Simulation summary

Q: What does hybrid DFT (HSE06) give for SnGe3SeTe3 (Cm)?
A: The computed largest energy gap near the Fermi level is 0.506 eV and the computed ε(lowest unoccupied) − ε(highest occupied) is 0.506 eV.

Task: estimate the Hartree-Fock result for lanthanum metaborate (LaB3O6) (C2/c).
Answer: computed largest energy gap near the Fermi level 16.29 eV and computed ε(lowest unoccupied) − ε(highest occupied) 16.29 eV